PET-MAD-S 1.6 (machine-learned potential) gives the (0 1 0) surface plane of sodium mercury fluoride (Na₂HgF₄) (C2/m) (film thickness 6.8 Å) a surface energy of 0.45 J m-2.
r2SCAN gives the (11-20) surface of RbGeSbBr6 (P312) (3.6 Å film) (remark: doubtful: it includes the strain energy of another functional's geometry) a surface energy of 0.16 J m-2.